First-principles data

r²SCAN+rVV10 gives Sr2Co3 (P-3m1) (remark: metallic, and in good metals electrons carry most of the heat) a Pugh's ductility index (B/G) of 2.63, a longitudinal wave speed cL of 3.67 km/s, a S-wave velocity VS of 1.84 km/s, an average acoustic velocity of 2.07 km/s, a Debye temperature (ΘD) of 209 K and a minimum phonon thermal conductivity of 0.47 W m⁻¹ K⁻¹. r2SCAN meta-GGA predicts that CaCr4C4 (I4/m) (remark: metallic, and in good metals electrons carry most of the heat) has a Pugh's ductility index (B/G) of 1.90, a longitudinal wave speed cL of 7.95 km/s, a S-wave velocity VS of 4.42 km/s, an average acoustic velocity of 4.93 km/s, a Debye temperature (ΘD) of 664 K and a minimum phonon thermal conductivity of 1.9 W m⁻¹ K⁻¹.